{"formula": "BaSrLaO3", "sg": "C2/c", "xc": "r2SCAN+rVV10", "calculated energy band gap [eV]": 0.00}
{"formula": "NbAu4Ag(110) slab", "sg": "P4/mmm", "case": "8.1 Å thick layer", "xc": "DFT (r2SCAN)", "calculated energy band gap [eV]": 0.00}
{"formula": "ordered Ba2Al0.5In0.5SnAs", "sg": "Pm", "xc": "vdW-DF", "remark": "doubtful: the gap is so narrow that the bands may be crossed or inverted", "calculated energy band gap [eV]": 0.09}
{"formula": "PtAg3", "case": "(11-20) surface slab, ~8 Å thick ({110} of the parent cubic lattice), outermost Ag replaced by Au", "xc": "hybrid DFT (HSE06)", "calculated energy band gap [eV]": 0.00}
{"formula": "Sr2Ag2In", "sg": "P4/mbm", "case": "(101) surface, 9.4 Å film", "xc": "HISS", "calculated energy band gap [eV]": 0.00}
{"formula": "CrGe2F6", "sg": "P-1", "xc": "r2SCAN+rVV10", "calculated energy band gap [eV]": 1.25}
{"formula": "ordered Ba0.5Sr0.5WO4(100) slab", "sg": "I-4m2", "case": "7.8 Å thick layer", "xc": "vdW-DF3-opt1", "calculated energy band gap [eV]": 4.66}
{"formula": "Ti4In2C(001) slab", "sg": "I41/amd", "case": "12.7 Å thick layer", "xc": "hybrid DFT (HSE06)", "calculated energy band gap [eV]": 0.00}